Simulation summary

Within r2SCAN+U, monoclinic Na3 O8 V3 (space group C2/m) is found to have an electron mass (along b) of 14 m_e and an electron mass (at 4° from the normal to the bc plane) of 33 m_e.
cubic Ni2 Sc1 Zn1 (space group Fm-3m) was studied in r2SCAN meta-GGA, where its interband ε2 (0.5 eV) equals 18, its interband ε2 (0.75 eV) equals 19, its interband ε2 (1 eV) equals 29, its interband ε2 (1.25 eV) equals 17, its interband ε2 (1.5 eV) equals 12 and its interband ε2 (2 eV) equals 12.